Calculated properties

1. HgCd3SeTe3 (space group R3m, No. 160): PET-MAD-S 1.6 (machine-learned potential) average volume per atom 34 Å3/atom
2. Ag3Au (space group R-3m, No. 166): PET-OMat-S (machine-learned potential) average volume per atom 18 Å3/atom